Computed values

According to MACE-MPA-0 (machine-learned potential), Ba₂MnVSb₄ [I4̄m2] (ε_biax = +1.5% in the (001) plane) (remark: not the ground state) has a total energy per atom referenced to zero strain of 2.514 meV/atom and a mean biaxial stress (tension positive) of 0.858 GPa.
At the DFT (PBEsol) level, TiAl [P-6m2] (at 4 GPa) shows a lowest zone-center optical phonon frequency (negative if imaginary) of 189.0 cm^-1.
According to DFT-LDA, SnSi2 [Fm-3m] has a density of states within about 0.2 eV of the Fermi energy of 0.600 states/eV per atom and an average v_F of 10.71 10⁵ m/s.
At the r2SCAN meta-GGA level, Co₂NiCu [R3m] (ε_biax = +1.6% in the (101̄0) plane) shows a density of states within about 0.2 eV of the Fermi energy of 0.811 states/eV per atom, an average v_F of 3.544 10⁵ m/s, a spin polarisation in the vicinity of the Fermi level of -66.18 % and a highest spin magnetic moment among all atomic sites of 1.868 μB.
According to PET-OMat-S (machine-learned potential), BaSrHf₂O₆ [P4/mmm] (P = 3 GPa) has a VRH shear modulus G of 102.2 GPa, a Hill-averaged Young's modulus of 256.1 GPa, a stiffness matrix element C11 of 347.0 GPa, a stiffness matrix element C12 of 87.63 GPa, a stiffness matrix element C13 of 84.78 GPa and a stiffness matrix element C33 of 347.5 GPa.
At the MACE-MPA-0 (machine-learned potential) level, MgZnO₂ [P3m1] (ordering with P3m1 symmetry, 50% of pairs unlike) shows an energy difference ΔE with respect to the P3m1 arrangement having 33% dissimilar-atom pairs of -2.573 meV/atom.
According to MACE-MPA-0 (machine-learned potential), Pb5Zr3Sn2O15 [R3m] (remark: without LO-TO splitting) has a highest Γ-point phonon frequency of 741 cm^-1.
According to SevenNet-0 (machine-learned potential), D022 TiAl3 [I4/mmm] has a cell volume per atom of 16.0 Å³ per atom.
At the DFT-LDA level, In₂GaSb₃ [I4̄m2] (remark: doubtful) shows a stiffness matrix element C44 of 31.35 GPa, an isotropic Poisson ratio (VRH) of 0.292, a H_V (empirical estimate) of 3.578 GPa, a v_L (polycrystal) of 3.726 km/s, an isotropic aggregate V_S of 2.020 km/s and a θ_D^el of 212.1 K.
At the DFT (PBE) level, TaTiN [P4/nmm] shows a cell volume per atom of 12.8 Å³ per atom.
At the r2SCAN meta-GGA level, Au₂CuInBi [P3m1] shows a cell volume per atom of 21.1 Å³ per atom.
At the SevenNet-0 (machine-learned potential) level, Ba₃AlPO₇ [P6₃mc] shows a cell volume per atom of 18.4 Å³ per atom.
At the DFT (PBE) level, K₂IrMoO₆ [P4/mmm] shows a density of states within about 0.2 eV of the Fermi energy of 0.399 states/eV per atom, a spin polarisation in the vicinity of the Fermi level of 9.24 %, a VRH shear modulus G of 99.12 GPa, a Hill-averaged Young's modulus of 249.5 GPa, a stiffness matrix element C11 of 314.6 GPa and a stiffness matrix element C12 of 127.5 GPa.
At the PET-OMat-S (machine-learned potential) level, Al₃B₅N₈ [Imm2] (remark: doubtful: it includes the strain energy of another functional's geometry) shows a formation energy of -0.84 eV/atom.
At the DFT-LDA level, SnZnS2 [R-3m] (+1% uniaxial strain along [0001]) shows a cell volume per atom of 23.3 Å³ per atom.
At the optB88-vdW level, W₄Se₃Te₅ [Pm] (ε_biax = +0.5% in the (001) plane) shows a cell volume per atom of 25.5 Å³ per atom.
According to DFT (PBE), a sheet of WMoTe4 (+1% biaxial strain in its plane) has a total energy per atom referenced to zero strain of 2.688 meV/atom and a mean in-plane 2D stress (positive = tensile) of 1.142 N/m.
At the EAM (force field) level, Cu₂AuAl [Fm3̄m] (P = 7.5 GPa) (remark: without LO-TO splitting) shows a highest Γ-point phonon frequency of 281 cm^-1.
According to r2SCAN+rVV10, La2PbSnO6 [R-3] has a lowest zone-center optical phonon frequency (negative if imaginary) of 82.85 cm^-1.
According to GFN1-xTB (tight binding), Ag has a v_L (polycrystal) of 3.867 km/s, an isotropic aggregate V_S of 1.524 km/s and a θ_D^el of 192.9 K. When it is measured, the longitudinal speed of sound is 3.7 km/s, the transverse speed of sound is 1.61 km/s (isotropic) and the Debye temperature is 215 K (fcc).
At the PBE0@PBE level, SnSSe [P3m1] (-1.2% biaxial strain in the (0001) plane) shows a calculated E_g (direct) of 2.165 eV.
At the DFT (PBEsol) level, a 2D form of Zr₃SnS₈ shows a mean distance to the closest neighbouring atom of 2.555 Å, a thickness d from the bottommost to the topmost atom of 2.932 Å, a cell length a of 7.282 Å and a mean Zr-site bond distance (CN = 6) of 2.555 Å.
At the DFT (PBE) level, Zn3Mg3N4 [P2/m] shows a cell volume per atom of 12.4 Å³ per atom.
At the r2SCAN meta-GGA level, BaSnSO₆ [F4̄3m] (remark: doubtful) shows a density of states within about 0.2 eV of the Fermi energy of 0.169 states/eV per atom.